With HSE06 ΔSCF on r2SCAN+rVV10 geometries, we obtain for a Si atom (in a molecule with no bond to the surface; bonded to N and 3 C) of intact adsorbed SiMe3(NMe2) on amorphous SiO2 with 4.1 OH per nm² (coverage 0.69 per nm²) (remark: not checked against measurements; one small patch, and a learned potential made the glass; the surface is metastable, as it has a lower form) a binding-energy shift ΔE_B of the Si 2p3/2 level from that of Si bound to N and 3 C in gaseous (CH3)3SiN(CH3)2 of 0.13 eV.